Calculated properties

| Crystal | Case | Method | Remark | Result |
|---|---|---|---|---|
| chlorine abstraction from adsorbed Al(CH3CH(CH2)CH3)2Cl by the aluminum/ruthenium-terminated (110) face of RuAl to leave Al(CH3CH(CH2)CH3)2 and Cl on the surface | - | r2SCAN+rVV10//rev-vdW-DF2 | this method puts whole depositions too far uphill; the slab's lower magnetic state isn't used | reaction energy for separately adsorbed reactants and products 0.14 eV |
| GaSb (110) surface, no adsorbates | etch step (*Sb)2(*SbF)GaF → the surface without it + GaF(g) (GaF leaving; once the site has reacted with 1 F2), 1.58 nm² cell | r2SCAN+rVV10 | not checked against measurements | ΔE_rxn including desorption of the products 1.88 eV; ΔE_des of the gaseous product 0.99 eV |
| HCOOH(a) → HCOO(a) + H(a) on Ru(10-15) precovered with 1.2 2,4-dimethylpentadienyl/nm² | 1.69 nm² cell, dmpd: 2,4-dimethylpentadienyl | rev-vdW-DF2 | not checked against measurements | reaction energy for separately adsorbed reactants and products -1.26 eV |
| reaction Zr(MeCp)2(CH3)* → Zr(MeCp)(CH3)* + (MeCp)* on Al-terminated D023-ZrAl3(110) | - | r2SCAN+rVV10//rev-vdW-DF2 | this method puts whole depositions too far uphill | reaction energy for separately adsorbed reactants and products -0.44 eV |
| Si0.5Ge0.5(100)-(2×1):H (one H per dimer atom) | etch step (*Ge)2(*SiH)Ge• + FNO(g) → (*Ge)2(*SiH)GeF + NO(g) (the dangling bond taking F from FNO), 1.22 nm² cell | HSE06-D3(BJ)//r2SCAN+rVV10 with a CCSD(T) cluster correction | not checked against measurements; one random arrangement of the alloy | ΔE (separated reactants → adsorbed products) -2.42 eV |
| reaction Mo(CH2CHCH2)Cp(CO)2* + H* → MoCp(CO)2* + CH3CHCH2* on Mo(111) | - | optB88-vdW//rev-vdW-DF2 | this method puts whole depositions too far uphill | reaction energy for separately adsorbed reactants and products -0.28 eV |
| the reaction O3* → O2* + O* on Ir(111) precovered with 1.9 acac per nm² | 1.61 nm² cell, acac: acetylacetonate | rev-vdW-DF2 | not checked against measurements; an adsorbed state may be short-lived; it may split as it lands | reaction energy for separately adsorbed reactants and products -2.33 eV |
| AlH(CH3)2(ads) → AlH(CH3)(ads) + CH3(ads) on θ-CuAl2(001) (Al-terminated, I precoverage 6.8 nm⁻²) | 1.46 nm² cell | optB88-vdW//rev-vdW-DF2 | this method puts whole depositions too far uphill; the surface itself rearranges; an adsorbed state may be short-lived | reaction energy for separately adsorbed reactants and products -0.04 eV |
| SiHCl3* → SiHCl2* + Cl* on Ni/Si-terminated NiSi(111) with 1.9 Cp/nm² preadsorbed | 1.54 nm² cell | r2SCAN+rVV10//rev-vdW-DF2 | not checked against measurements | reaction energy for separately adsorbed reactants and products -1.80 eV |
| dissociation of adsorbed AlHF2 into AlHF* and F* on Al-terminated Ni2Al3(10-11) | - | optB88-vdW//rev-vdW-DF2 | this method puts whole depositions too far uphill | reaction energy for separately adsorbed reactants and products 0.31 eV |
| amorphous phase of WO3 | reaction W-O + HCl → W-Cl + H-O of one molecule with one W-O bond, at one 1.81 Å bond picked as typical, with the attacked W bonded to 4 O, and the leaving O to 2 W at an angle of 124° to the bond | rev-vdW-DF2 on r2SCAN+rVV10 geometries | the same calculation in r2SCAN+rVV10 missed its lab check on reaction energies; a learned potential made the glass; its cells are open ones, with large voids; the search is unsure in glasses with a metal; the attacked bond doesn't fully break | net reaction energy E_rxn (reference: molecule in vacuum and empty glass matrix, negative values favorable) -0.01 eV |
| the reaction CH3C* → CH2C* + H* on Co/Si-terminated CoSi2(110) | - | optB88-vdW//rev-vdW-DF2 | not checked against measurements | reaction energy for separately adsorbed reactants and products 0.48 eV |
| the reaction Ta(NH)I4* → Ta(NH)I3* + I* on N-terminated ε-TaN(10-11) | - | rev-vdW-DF2 | this method puts whole depositions too far uphill; a pose with a barely broken bond is lower | reaction energy for separately adsorbed reactants and products -0.32 eV |
| H-covered Ge(111) with one adatom bound to each topmost Ge | etch step (*Ge)GeCl3 → *GeCl + GeCl2(g) (GeCl2 leaving), 1.25 nm² cell | rev-vdW-DF2//r2SCAN+rVV10 | r2SCAN+rVV10 missed its lab check on desorption | ΔE for the reaction giving separated products 0.86 eV; desorption energy E_des of the volatile product 0.53 eV |
| the reaction Mo(NH2)(PF3)5* → Mo(PF3)5* + NH2* on Mo/N-terminated β-Mo2N(001) | - | optB88-vdW//rev-vdW-DF2 | this method puts whole depositions too far uphill | reaction energy for separately adsorbed reactants and products -1.33 eV |
| a-SiC:H with 42 at.% H (modeled as Si40C44H60) | reaction Si-C + H2S → Si-SH + H-C of one molecule with one Si-C bond, at one 1.88 Å bond picked as typical, with the attacked Si bonded to 4 C, and the leaving C to 2 H and 2 Si at angles of 107°, 108° and 111° to the bond | PBE0-D3(BJ) on r2SCAN+rVV10 geometries | the same calculation in r2SCAN+rVV10 missed its lab check on reaction energies; the glass is a bond-switching model | net reaction energy E_rxn (reference: molecule in vacuum and empty glass matrix, negative values favorable) 1.45 eV |
| amorphous phase of La2Si2O7 | reaction Si-O + H2 → Si-H + H-O of one molecule with one Si-O bond, at one 1.63 Å bond picked for a low transition state, with the attacked Si bonded to 4 O, and the leaving O to 1 Si and 2 La at angles of 99° and 124° to the bond | rev-vdW-DF2 on r2SCAN+rVV10 geometries | the same calculation in r2SCAN+rVV10 missed its lab check on reaction energies; a learned potential made the glass; other bonds change too; the search is unsure in glasses with a metal; includes a lasting rearrangement of the glass | net reaction energy E_rxn (reference: molecule in vacuum and empty glass matrix, negative values favorable) 0.55 eV |
| Si(100)-(2×1), with one F on each dimer atom | etch step F(g) → F (on its neighbour Si), with the surface's Si-Si parted (the first reaction of F• near the Ge-Si back bond of (*Si)2(*SiF)GeF; Ge in place of the reacting Si atom), 1.18 nm² cell | RPBE//r2SCAN+rVV10 | not checked against measurements | product energy with respect to the separated reactants -3.06 eV |
| reaction Sc(MeCp)2* → Sc(cyclo[C(CH2)CHCHCHCH])(MeCp)* + H* on Sc/Si-terminated ScSi(010) (axes c < a < b) | - | rev-vdW-DF2 | this method puts whole depositions too far uphill | reaction energy for separately adsorbed reactants and products 0.01 eV |
| bare Cu2O(111) | reaction WF6 → WF5* + F* (dissociative adsorption), 1.24 nm² cell | r2SCAN+rVV10 | not checked against measurements; other bonds change too | energy change on forming the product from the separated reactants -1.47 eV |
| a-SiO2 at a surface coverage of 4.1 OH/nm² | reaction O-H* + O-Sn(iPr)(NMe2)2* → (O)2Sn(iPr)(NMe2)* + HNMe2 (later ligand exchange; following O-H* + Sn(iPr)(NMe2)3 → O-Sn(iPr)(NMe2)2* + HNMe2; the grafted Sn is bonded to one O of the surface), 1.45 nm² cell | HSE06-D3(BJ)//r2SCAN+rVV10 with a CCSD(T) cluster correction | not checked against measurements; may be largely strain; one patch of a glass that a learned potential made | energy of reaction including desorption of the gaseous product 0.52 eV; E_adsorbed products − E_reactants, before desorption -0.22 eV; volatile by-product desorption energy 0.74 eV |
| reaction H2* → 2 H* on Al-terminated γ-TiAl(110) precovered with 8.8 H per nm² | 1.37 nm² cell | rev-vdW-DF2 | not checked against measurements | reaction energy for separately adsorbed reactants and products -0.34 eV |
| NH2/NH-terminated β-Si3N4(0001) (6.0 and 6.0 nm⁻², respectively) | reaction N-SiH2(NEt2)* + NH2 → N-SiH2(NEtCHMe)* + NH3 (hydrogen abstraction by a radical; following N-H* + SiH2(NEt2)2 → N-SiH2(NEt2)* + HNEt2; the grafted Si is bonded to one NH of the surface), 1.50 nm² cell | r2SCAN+rVV10 | not checked against measurements | ΔE_rxn (separated reactants → separated products) -0.80 eV; energy of the adsorbed products relative to the separated reactants, prior to desorption -0.96 eV; volatile by-product desorption energy 0.16 eV |
| the reaction Hf(N(CH3)2)2CpN* → Hf(N(CH3)2)CpN* + N(CH3)2* on Hf/N-terminated HfN(100) | - | optB88-vdW//rev-vdW-DF2 | this method puts whole depositions too far uphill | reaction energy for separately adsorbed reactants and products -0.18 eV |
| LaF3(0001) | ligand transfer F* + AlCl(CH3)2 → CH3* + AlFCl(CH3), which hands CH3 to a top La atom (originally bonded to 9 F; already with 2 CH3 in place of as many F), 1.33 nm² cell | ωB97M-V//r2SCAN+rVV10 | not checked against measurements; the ligand ends on another atom | ΔE_rxn (separated reactants → separated products) 1.00 eV; ΔE_des of the gaseous product 2.00 eV |
| *PFO → *PF + *O over Co(0001) | - | RPBE//rev-vdW-DF2 | not checked against measurements | reaction energy for separately adsorbed reactants and products -0.05 eV |
| SiI3N(CH3)2* dissociation into N(CH3)2* and SiI3* on the Si/Ti-terminated Ti5Si3(0001) surface | - | rev-vdW-DF2 | not checked against measurements; the program warned about an electronic state | reaction energy for separately adsorbed reactants and products -2.71 eV |
| RuCl2* → RuCl* + Cl* on Ru/Si-terminated CsCl-type RuSi(110) with 14.4 Si/nm² preadsorbed | 0.97 nm² cell | optB88-vdW//rev-vdW-DF2 | this method puts whole depositions too far uphill; the surface itself rearranges; an adsorbed state may be short-lived | reaction energy for separately adsorbed reactants and products -0.52 eV |
| porous organosilicate glass (SiCOH) with two methyl groups to three Si (modelled as Si27C18O45H54) | reaction Si-O + H2S → Si-SH + H-O of one molecule with one Si-O bond, at one 1.62 Å bond picked as typical, with the attacked Si bonded to 3 O and 1 C, and the leaving O to 2 Si at an angle of 141° to the bond | rev-vdW-DF2 on r2SCAN+rVV10 geometries | the same calculation in r2SCAN+rVV10 missed its lab check on reaction energies; the glass is a bond-switching model | net reaction energy E_rxn (reference: molecule in vacuum and empty glass matrix, negative values favorable) 0.71 eV |
| the reaction SiHI2* → SiI2* + H* on Si-terminated Mo3Si(110) precovered with 14.8 N per nm² | 1.35 nm² cell | optB88-vdW//rev-vdW-DF2 | not checked against measurements; the surface itself rearranges; the layer rearranges into a lower form than its reference; the layer has a lower arrangement that the search missed; may include a further rebuilding of the surface; the products may have a lower form, or attract | reaction energy for separately adsorbed reactants and products 0.58 eV |
| CH2OH* → HCHO* + H* on Si-terminated ZrSi2(021) (c < a < b) | - | r2SCAN+rVV10//rev-vdW-DF2 | not checked against measurements | reaction energy for separately adsorbed reactants and products -0.39 eV |
| decomposition Ni(CH2CHCH2)2* → Ni(CH2CHCH2)(CH2CHCH)* + H* over Ni-terminated δ-Ni2Si(100), indexed with b < a < c | - | optB88-vdW//rev-vdW-DF2 | this method puts whole depositions too far uphill | reaction energy for separately adsorbed reactants and products 0.36 eV |